First-principles data

HSE06 run on monoclinic HfO2 (space group P21/c), vacancy of O next to interstitial H, on the O site with 3 Hf neighbours at a mean 2.08 Å, net spin 1 μB at charge +2 and 0 μB at charge +1, in a metastable form at charge +1 (remark: one charge is never the lowest (negative U); the pair isn't bound at some charges; such values missed their lab check) finished: emission width at 0 K (electron capture at charge +2) = 0.46 eV